First-principles data

With r²SCAN, we obtain for cubic PtSnTe [P2$_1$3] a mass density of 10.46 g/cm3, a ΔE vs. competing phases of 14 meV per atom and a cohesion energy of 4.29 eV atom⁻¹.
With r²SCAN, we obtain for tetragonal AgAlS$_2$ [P-4m2] a mass density of 3.90 g/cm3, a ΔE vs. competing phases of 37 meV per atom and a cohesion energy of 3.97 eV atom⁻¹. Measurements on AgAlS2 (chalcopyrite, I-42d) find a density of 3.94 g/cm³.
Calculations on anatase (TiO$_2$) with r²SCAN yield a mass density of 3.88 g/cm3, a ΔE vs. competing phases of -151 meV per atom and a cohesion energy of 6.78 eV atom⁻¹. When TiO2 (I41/amd) is measured, the density is 3.87 g/cm³ (anatase) and the cohesive energy is 6.5625 eV per atom (anatase, 0 K).
With r²SCAN+rVV10, we obtain for rhombohedral Tl$_3$SI [R3c] a mass density of 7.03 g/cm3 and a cohesion energy of 2.69 eV atom⁻¹.
With r²SCAN+rVV10, we obtain for orthorhombic Rb$_2$Sn$_2$S$_5$ [Cmcm] a mass density of 3.18 g/cm3, a ΔE vs. competing phases of 47 meV per atom and a cohesion energy of 3.55 eV atom⁻¹.
Calculations on tetragonal BeB$_2$Te$_4$ [I-4] with r²SCAN+rVV10 yield a mass density of 5.78 g/cm3, a ΔE vs. competing phases of 196 meV per atom and a cohesion energy of 3.72 eV atom⁻¹.
Calculations on rhombohedral SrCu$_4$As$_2$ [R-3m] with r²SCAN yield a mass density of 6.93 g/cm3, a ΔE vs. competing phases of 28 meV per atom, a cohesion energy of 3.71 eV atom⁻¹ and an electronic DOS g(E$_F$) of 0.21 per eV per atom.
With r²SCAN, we obtain for trigonal La$_2$SbH$_3$ [P-3m1] a mass density of 5.99 g/cm3 and a ΔE vs. competing phases of 20 meV per atom.